Calculated properties

Task: estimate the PBEsol result for polar orthorhombic (Pca21) Hf0.5Zr0.5O2 with Gd on 6.25% of the cation sites and compensating vacancies on 1.56% of the O sites ((111) epitaxial film, 0% biaxial strain, alloy modeled by one Hf15Zr15Gd2O63 SQS) (remark: not checked against measurements).
Answer: average low-frequency dielectric constant at constant strain 24.5, low-frequency dielectric constant along the growth direction at constant strain 24.2, average high-frequency dielectric constant ε_∞ 5.26, static dielectric tensor component ε_11 at fixed strain, with 1 along the long axis a 21.2, clamped static relative permittivity along b 26.3 and static dielectric constant parallel to the polarization axis c at constant strain 25.9